{"compound": "Ag2AuIn", "space_group": "P3m1, No. 156", "method": "GGA-PBEsol", "remark": "without LO-TO splitting", "highest zone-center phonon [cm-1]": 171}
{"compound": "As2In3N", "space_group": "I-4m2, No. 119", "method": "GGA-PBEsol", "elastic constant C44 [GPa]": 33.76, "Poisson's ratio (Hill average)": 0.332, "Vickers hardness (empirical estimate) [GPa]": 4.119, "longitudinal speed of sound in a polycrystal [km/s]": 4.235, "transverse speed of sound in a polycrystal [km/s]": 2.124, "elastic Debye temperature [K]": 248.4}
{"compound": "alpha-Ti", "space_group": "P63/mmc, No. 194", "system": "+1.6% biaxial strain in the (0001) plane, other dimensions held", "method": "WC", "remark": "without LO-TO splitting", "highest zone-center phonon [cm-1]": 196}
{"compound": "cubic perovskite BRh3Y", "method": "PET-OMAD-S (machine-learned potential)", "longitudinal speed of sound in a polycrystal [km/s]": 5.614, "transverse speed of sound in a polycrystal [km/s]": 2.980, "elastic Debye temperature [K]": 409.0}